## initially clean Ru(10-10) after adsorption of 2.2 H atoms per nm², 0.92 nm² cell
r²SCAN+rVV10 results
remark: from a provisional projection; its electronic state is in doubt; r2SCAN+rVV10's magnetism here may be an artefact
mean ICOHP of the intact Ru–Ru back bonds before modification, for surface Ru bonded to 1 H of the added atoms: -1.64 eV
final-state average ICOHP of the unbroken back bonds to Ru of surface Ru atoms having 1 added H neighbors: -1.55 eV